First-principles data

Nb3CoBi [P21/m]
functional: r2SCAN meta-GGA
calculated density: 9.765 g/cm³
average nearest-neighbor distance ⟨dNN⟩: 2.541 angstrom
cell parameter a: 7.352 angstrom
cell parameter along the b axis: 3.689 angstrom
c: 7.534 angstrom
conventional-cell β: 114.5 deg

Zr2GeC MAX phase
functional: r2SCAN meta-GGA
calculated density: 6.697 g/cm³
average nearest-neighbor distance ⟨dNN⟩: 2.456 angstrom
cell parameter a: 3.343 angstrom
c: 13.69 angstrom
mean bond length between the Ge site and its 12 nearest neighbours: 3.115 angstrom

Zr2MnNi2 [Immm]
functional: r2SCAN meta-GGA
calculated density: 7.271 g/cm³
average nearest-neighbor distance ⟨dNN⟩: 2.521 angstrom
cell parameter a: 4.043 angstrom
cell parameter along the b axis: 5.175 angstrom
c: 7.745 angstrom
mean bond length between the Zr site and its 15 nearest neighbours: 3.031 angstrom

Fe2MnNi [Fm-3m]
functional: r2SCAN meta-GGA
calculated density: 7.789 g/cm³
average nearest-neighbor distance ⟨dNN⟩: 2.499 angstrom
cell parameter a: 5.770 angstrom
mean bond length between the Ni site and its 8 nearest neighbours: 2.499 angstrom

VZnBi [I4/mmm]
functional: r2SCAN meta-GGA
calculated density: 9.441 g/cm³
average nearest-neighbor distance ⟨dNN⟩: 2.747 angstrom
cell parameter a: 4.104 angstrom
c: 13.59 angstrom
mean bond length between the V site and its 12 nearest neighbours: 2.830 angstrom

VBPO [P4/nmm]
functional: r2SCAN meta-GGA
calculated density: 3.608 g/cm³
average nearest-neighbor distance ⟨dNN⟩: 2.025 angstrom
cell parameter a: 3.485 angstrom
c: 8.239 angstrom
mean bond length between the P site and its 4 nearest neighbours: 2.071 angstrom

Ti6GaSn [Pmm2]
functional: r2SCAN meta-GGA
calculated density: 5.775 g/cm³
average nearest-neighbor distance ⟨dNN⟩: 2.768 angstrom
cell parameter a: 4.696 angstrom
cell parameter along the b axis: 5.596 angstrom
c: 5.204 angstrom
mean bond length between the Ga site and its 12 nearest neighbours: 2.878 angstrom

Zr3NbFe2 [P4/mmm]
functional: r2SCAN meta-GGA
calculated density: 7.640 g/cm³
average nearest-neighbor distance ⟨dNN⟩: 2.788 angstrom
cell parameter a: 3.180 angstrom
c: 10.28 angstrom
average distance from the Zr site to its first coordination shell: 2.745 angstrom